Q: What does PBEsol give for SnPdAu (P4/nmm)?
A: The N(E) within ~0.2 eV of E_F is 0.452 states/eV per atom, the unscreened plasma energy averaged over polarisation directions is 6.451 eV, the Drude ħω_p (ab-plane component) is 6.243 eV, the Drude plasma frequency for light polarized along c is 6.846 eV, the direction-averaged ρλ is 10.52 10⁻¹⁶ Ω m² and the ρλ figure of merit for basal-plane transport is 10.99 10⁻¹⁶ Ω m².

Q: What does HSE06 give for Hg2CdMgS4 (I-42m)?
A: The lowest Γ-point phonon frequency excluding acoustic modes (imaginary reported as negative) is 32.45 1/cm.